{"formula": "low quartz (silicon dioxide)", "case": "complex formed by a substitutional zirconium impurity at the silicon site and an oxygen monovacancy, net spin 0 μB at charge 0 and 1 μB at charge -1", "xc": "DFT-r2SCAN", "mass-weighted displacement ΔQ between the charge states (0/-1) [amu^½ Å]": 2.32, "largest displacement of an atom between the charge states (0/-1) [Å]": 0.18}
{"formula": "amorphous HfO2 with 6.7 OH per nm²", "case": "N atom (in C6H17HfN2O; bonded to 2 C and Hf; one of 2 alike) of the adsorbed product of the step O-Hf(NEtMe)3* + H2O → O-Hf(NEtMe)2(OH)* + HNEtMe (earlier: Hf(NEtMe)4 binds at O-H and loses NEtMe as HNEtMe), coverage 0.84 per nm²", "xc": "r2SCAN+rVV10", "remark": "one small patch, and a learned potential made the glass; the product may have lower forms", "shortest bond length N-C [Å]": 1.45, "longest bond length N-C [Å]": 1.46, "bond length N-Hf [Å]": 2.04, "height above the adsorbate-free surface's top heavy atom [Å]": 1.4}
{"formula": "adsorbate-free Au(111) surface", "case": "ordered monolayer of the sulfonic acid C8H18O3S (R-SO3H → RSO3* + ½ H2, R = octyl)", "xc": "rev-vdW-DF2", "remark": "this kind of calculation missed its lab check; without the herringbone reconstruction", "packing density with the lowest energy per molecule (out of 3.43, 3.92 and 4.58) [molecules/nm²]": 4.58}
{"formula": "amorphous oxide with a metal composition of In:Ga:Zn = 3:2:1", "case": "O atom (bonded to 2 In and 1 Ga; 3.95 Å from the defect) at an O vacancy holding two H (charge +2; as one H on metal and a hydroxyl; the missing O was bonded to 2 In and 2 Ga; nearest metals Ga at 1.7 Å, In at 2.3 Å, In at 2.4 Å, Ga at 2.6 Å and In at 3.5 Å)", "xc": "LAK on r2SCAN geometries", "remark": "such values missed their lab check; a learned potential made the glass; the sign means little, as η is near 1", "quadrupole coupling C_Q of ¹⁷O [MHz]": -5.17}